wurtzite GaN, Li–Mn complex (Li_{i}–Mn_{Ga}), charge +1, spin 2, about C1 symmetry, nucleus: Ga with 4 N at 1.94 to 1.96 Å, 3.14 Å from the atom with the most spin | HSE (remark: the isotropic part lacks core polarization) | isotropic hf interaction constant a of ⁶⁹Ga: 13.7 MHz | dipolar hyperfine coupling T(⁶⁹Ga) (A∥ = A_iso + 2T): 1.01 MHz